CoSi (cobalt monosilicide) [P2₁3, #198], nickel substituting for silicon (Ni_{Si}) by DFT (r2SCAN) (remark: not checked against measurements; it's magnetic in only some functionals) -> relative formation energy of Ni (most stable site = 0) under extreme Co-rich conditions, at which a native defect forms at no energy cost 0.00 eV, relative formation energy of Ni (most stable site = 0) under extreme Si-rich conditions, at which a native defect forms at no energy cost 3.19 eV, ΔE_f relative to the most stable Ni site (midpoint chemical potentials) 1.52 eV